Computed values

Within r2SCAN, rhombohedral Hf₄PdC₃ (R3̄m) is found to have a CIELAB lightness of 74, an a* coordinate in CIELAB color space of 1, a b* of 4 and a colour coordinate C* (CIELAB) of 5.
Within r2SCAN, monoclinic CaAuSi₂ (P2₁/m) is found to have an ε″ (interband, 0.5 eV) of 5.6, an ε″ (interband, 0.75 eV) of 5.2, an ε″ (interband, 1 eV) of 11, an ε″ (interband, 1.25 eV) of 17, an ε″ (interband, 1.5 eV) of 16 and an ε″ (interband, 2 eV) of 20.
Within r2SCAN, rhombohedral AgZr₄S₈ (R3̄m) is found to have a reflectivity at 450 nm of 34 %, a reflectivity at 550 nm of 34 %, a reflectivity at 633 nm of 30 % and a reflectivity at 650 nm of 28 %.
Within r2SCAN+rVV10, monoclinic CsMnTe₂ (C2/m) is found to have an occupation n_5p per Cs atom of 6.0, an occupied Cs 5p band center relative to the valence band maximum of -9.25 eV, an occupation n_3d per Mn atom of 5.5, an occupied Mn 3d band center relative to the valence band maximum of -3.30 eV, an occupation n_5s per Te atom of 1.9 and an occupied Te 5s band center relative to the valence band maximum of -10.95 eV.
orthorhombic Zr₆Co₂Sn (Immm) was studied in r2SCAN, where its free-carrier plasma frequency equals 1.99 eV, its root-mean-square Fermi velocity equals 1.81 ×10⁵ m/s, its ρ0λ product equals 24.6 ×10⁻¹⁶ Ω m², its smallest intraband plasma frequency equals 1.87 eV, its maximum plasma frequency equals 2.13 eV and its figure of merit ρλ along the optimal transport axis equals 22.8 ×10⁻¹⁶ Ω m².
Sr2AgCuF8 (P-1) was studied in r2SCAN, where its 300 K effective density of valence-band states NV equals 7.8e+20 cm⁻³, its ΔE to next VB (same spin) equals 0.04 eV and its energy separation between the spin-up and spin-down valence-band maxima equals 0.11 eV.
Within r2SCAN, orthorhombic Sr₂PdO₃ (Immm) is found to have an energy spacing of the two uppermost valence bands of 0.05 eV.
orthorhombic CuNiGeS₄ (Imma) was studied in r2SCAN, where its saturation magnetisation μ_0M_s equals 0.099 T and its spin polarization at EF equals 100 %.
Within r2SCAN+rVV10, tetragonal K₃MgBr₅ (I4/mcm) is found to have a hole effective mass in the ab plane of 2.5 m₀ and a mh* (∥ c) of 2.6 m₀.
rhombohedral CdPaCl₆ (R3̄) was studied in r2SCAN+rVV10, where its VBM offset between the two spin channels equals 2.89 eV and its onset of opposite-spin states above the bottom of the conduction band equals 0.25 eV.
hexagonal Y₃Zr₂Sb₃ (P6₃/mcm) was studied in r2SCAN+rVV10, where its heat of formation equals -1.05 eV per atom.
Within r2SCAN+U+rVV10, monoclinic Na₃VBr₆ (C2) is found to have a 300 K effective density of valence-band states NV of 1.4e+20 cm⁻³, a ΔE to next VB (same spin) of 0.05 eV and an energy separation between the spin-up and spin-down valence-band maxima of 0.39 eV.
tetragonal Ba₅Ge₃ (P4/ncc) was studied in r2SCAN, where its Ba 5d contribution to N(EF) in states per eV per Ba atom equals 0.13, its Ge 4s contribution to N(EF) in states per eV per Ge atom equals 0.012 and its Ge 4p contribution to N(EF) in states per eV per Ge atom equals 0.15.
The 119Sn Mössbauer effect in monoclinic Sn₃S₄ (C2/m) was studied in r2SCAN+rVV10, where its average Mössbauer isomer shift (IS) referenced to CaSnO₃ or SnO₂ equals 2.68 mm/s.
Within r2SCAN+rVV10, Y6Bi3As2Te (C2/m) is found to have a free-carrier plasma frequency of 2.91 eV, a root-mean-square Fermi velocity of 6.81 ×10⁵ m/s, a ρ0λ product of 40.5 ×10⁻¹⁶ Ω m², a smallest intraband plasma frequency of 2.60 eV, a maximum plasma frequency of 3.14 eV and a figure of merit ρλ along the optimal transport axis of 35.3 ×10⁻¹⁶ Ω m².
AgCuSbO4 (Imma) was studied in r2SCAN+U, where its magnetic moment on the copper atom equals 0.67 μB.
Within r2SCAN+rVV10, BiSb4S8 (F-43m) is found to have a density of 4.35 g/cm³.
monoclinic Pd₄AuAl (C2/m) was studied in r2SCAN, where its DOS at the Fermi level equals 0.38 per eV per atom.
MgPTe3 (C2/m) was studied in r2SCAN+rVV10, where its stiffness coefficient c46 equals -1.1 GPa.
Within r2SCAN, monoclinic Ni₅Ge (C2/m) is found to have a Ni–Ni nearest-neighbor distance of 2.45 angstrom and a distance between the nearest nickel and germanium atoms of 2.46 angstrom.
Within r2SCAN, PdAg2Au8 (C2/m) is found to have a free-carrier plasma frequency of 7.16 eV, a root-mean-square Fermi velocity of 11.0 ×10⁵ m/s, a ρ0λ product of 10.8 ×10⁻¹⁶ Ω m², a smallest intraband plasma frequency of 6.95 eV, a maximum plasma frequency of 7.30 eV and a figure of merit ρλ along the optimal transport axis of 10.6 ×10⁻¹⁶ Ω m².
Within r2SCAN+U shifted to the HSE06 gap, orthorhombic KV₂O₄(SeO₃) (Pnma) is found to have a direct absorption edge (α = 1 μm⁻¹) of 3.45 eV, a calculated energy difference ΔE (absorption onset minus band gap) of 0.02 eV, a direct absorption edge (α = 10 μm⁻¹) of 3.64 eV, a direct contribution to the absorption coefficient at 589 nm of 0.00 per μm and a η_max of an ideal 0.5 μm thick solar cell (direct transitions only) of 1.5 %.
Within r2SCAN, Ag2ZnF4 (Pbam) is found to have a stiffness coefficient c44 of 18.0 GPa, a stiffness coefficient c55 of 14.1 GPa and a stiffness coefficient c66 of 19.5 GPa.
BiZn2O2(PO4) (Pnma) was studied in r2SCAN, where its avg. Bader charge (Bi) equals 1.93 e, its avg. Bader charge (Zn) equals 1.41 e, its avg. Bader charge (P) equals 3.87 e and its avg. Bader charge (O) equals -1.44 e.
Within r2SCAN, orthorhombic Sc₄PdGa₃ (Pmm2) is found to have a ρλ along the worst axis of 52.4 ×10⁻¹⁶ Ω m².
Within r2SCAN, trigonal Ti₆Pb₂O (P3̄m1) is found to have an average volume per atom of 16.6 Å3/atom.
Within r2SCAN+rVV10, monoclinic SrLa₅Se₆ (C2/m) is found to have a CIELAB lightness of 55, an a* coordinate in CIELAB color space of -11, a b* of 25 and a colour coordinate C* (CIELAB) of 27.
Within r2SCAN+rVV10, monoclinic SiTe₂ (P2₁/c) is found to have a hole effective mass mh* at 11° from [001] of 0.34 m₀, an effective mass of holes in the b direction of 0.72 m₀ and a hole effective mass at 11° from the normal to the bc plane of 1.2 m₀.
trigonal KNaPdCl₆ (P312) was studied in r2SCAN+rVV10, where its EFG Vzz (K) equals -0.79 ×10²¹ V/m², its asymmetry parameter of the electric field gradient at K equals 0.00, its modulus of the potassium nuclear quadrupole coupling e²Qq/h equals 1.15 MHz, its frequency of the uppermost K NQR line equals 0.574 MHz, its EFG Vzz (Na) equals 0.54 ×10²¹ V/m² and its asymmetry parameter of the electric field gradient at Na equals 0.00.
Within r2SCAN, trigonal Hf₃PtCu₂ (P3̄m1) is found to have a DOS at the Fermi level (SOC included) of 0.82 per eV per atom and an E_coh (SOC) of 5.61 eV per atom.
orthorhombic Hf₆MoIr₅ (Cmmm) was studied in r2SCAN, where its distance between the nearest hafnium and iridium atoms equals 2.82 angstrom and its distance between the nearest hafnium and molybdenum atoms equals 2.83 angstrom.
trigonal YAu₂Zn₂Ga (P3̄m1) was studied in r2SCAN, where its ρλ along the worst axis equals 13.7 ×10⁻¹⁶ Ω m².